crystal	symmetry	case	observed	method	result
trigonal FeV2	P-3m1	-	-	SevenNet-l3i5 (machine-learned potential)	elastic stiffness constant C44 48.26 GPa; ν_VRH 0.328; isotropic aggregate VP 5.532 km/s; polycrystalline shear wave velocity 2.799 km/s; ΘD (elastic) 404.5 K
LiFeHfTiO6	R3	-	-	DFT-PBEsol	cell volume per atom 10.6 Å^3/atom
monoclinic ordered Zn0.25Hg0.75Te0.25Se0.75	Cm	-	-	PET-OMat-S+D3(BJ) (machine-learned potential)	cell volume per atom 29.1 Å^3/atom
hexagonal Sn2Mo2C	P63/mmc	-	-	DFT (r2SCAN)	mass density 8.574 g/cm³; ⟨dNN⟩ 2.425 Å; lattice parameter along the a axis 3.291 Å; lattice parameter c 18.23 Å; average of the 10 shortest interatomic distances from the Sn site 3.106 Å
tetragonal Cu14MnGe	P4/mmm	-	-	PBEsol+DMFT	largest lasting magnetic moment of any d shell in the paramagnetic regime 3.550 μ_B; largest instantaneous d-electron local moment 3.670 μ_B
tetragonal CrAgTeF2	P4/mmm	parallel spins	-	r2SCAN-L	net magnetization 0.66 μB/atom
PbFBr	-	atomically thin sheet	-	DFT-PBEsol	direction-averaged hole mass mh (harmonic mean) 0.903 m0; average two-dimensional elastic modulus E2D 48.79 N/m
indium phosphide (InP)	-	under +2.25% shear between [001] and [110]	unstrained InP (F-43m): electron mass 0.077 m_e (at Γ)	DFT (r2SCAN)	effective mass of electrons 0.07 m0